Computed values

Ga2In2PSbAs2 [Pm] by LDA → ΔE_f -0.20 eV atom⁻¹
BaSrTa2N2S4 [I4mm] by r2SCAN → ΔE_f -1.49 eV atom⁻¹
YLa2MgN [P4/mmm] by SevenNet-l3i5 (machine-learned potential) → ΔE_f -0.34 eV atom⁻¹
GaAl2P2As [Imm2] by r2SCAN → ΔE_f -0.63 eV atom⁻¹
InKO2 [P6_3/mmc] by N12 → ΔE_f -1.54 eV atom⁻¹
Zn3Cd2SSe4 [Cm] by LDA → ΔE_f -0.65 eV atom⁻¹
AuPt2Ca3 [P4/mmm] by MACE-MPA-0 (machine-learned potential) → ΔE_f -0.86 eV atom⁻¹
YCuTe2 [I-42d] by r2SCAN+SOC → ΔE_f -0.84 eV atom⁻¹
NaK3Rb2Cs2S4 [Fmm2] by r2SCAN+D3(BJ)-ATM (remark: doubtful: it includes the strain energy of another functional's geometry) → ΔE_f -1.30 eV atom⁻¹
Au2La2Mg2Si3Ge [C2] by PET-MAD-S 1.6 (machine-learned potential) → ΔE_f -0.71 eV atom⁻¹
NbRhO4 [I4_1md] by PBEsol → ΔE_f -1.91 eV atom⁻¹
Al2SrS4 [Cccm] by PET-OMat-S (machine-learned potential) → ΔE_f -1.47 eV atom⁻¹
Mg2Ge2PBi2As [C2] by PBEsol → ΔE_f -0.04 eV atom⁻¹
AlIrO4 [Cmmm] by MS0 → ΔE_f -1.74 eV atom⁻¹
PbZnSeTe [R3m] by SevenNet-l3i5+D3(BJ) (machine-learned potential) → ΔE_f -0.36 eV atom⁻¹
AlAsO4 [F-43m] by r2SCAN+D3(BJ)-ATM → ΔE_f -2.10 eV atom⁻¹; vs experimental value: AlAsO4 (P3121): formation enthalpy = -1431.1 kJ/mol (298.15 K)